First-principles data

Q: What does PBEsol (partly with r²SCAN force constants) + T-matrix and Boltzmann transport give for Cr on Al's site in wurtzite AlN in P63mc (neutral, 3 unpaired electrons, 1e20 defects/cm³, averaged over directions) (remark: the same calculation in r2SCAN missed its lab check; leaves out scattering by the defect's spin or reorientation; from a small supercell, whose images affect the defect strongly; the force constants are rough; sensitive to a small gap between the defect's levels)?
A: The lattice thermal conductivity at 300 K with defect scattering from the mass difference only is 221 W/(m·K) and the lattice thermal conductivity at 300 K with defect scattering from force-constant changes only is 140 W/(m·K).

Task: estimate the r²SCAN molecular dynamics result for the recoil ejection of AlH from the surface of clean Al(111) surface after addition of 7.3 H/nm² (kick along the outward normal to the group AlH as a whole, which has 2 Al-Al and 3 Al-H bonds to the surface and whose Al lies 1.58 Å below the highest atom, 0.83 nm² cell at 0 K) (remark: not checked against measurements; the fragment may still share charge with the slab where its flight was stopped).
Answer: outward E_kin of AlH4 after escape (estimate for 3.967 eV recoil) 0.01 eV